Formula & Symmetry & Theory & Electron effective mass [m_e] \\
\hline
NaCu$_{2}$(SO$_{4}$)$_{2}$(OH)·H$_{2}$O & Cm & r2SCAN & 26.00 \\